methylated amorphous SiO2 with 2.8 Si-CH3/nm² and 1.4 OH/nm² (model of SiOCH), reaction OH* + toluidine → C7H8N* + H2O (toluidine = p-toluidine), surface cell area 1.45 nm², p = 10 Pa / transition-state theory on ωB97M-V//r2SCAN+rVV10 (remark: r2SCAN+rVV10 missed its lab check on sticking probabilities; one patch of a glass that a learned potential made; the slab may have a lower form) / Arrhenius activation energy of the reaction from the adsorbed state (250 °C) 1.90 eV / log10 of the rate constant of the reaction from the adsorbed state in s⁻¹ (250 °C) -6.3 / log10 of the reverse rate constant in s⁻¹ (250 °C) 0.0 / log10 of the reaction probability per collision (250 °C) -15.1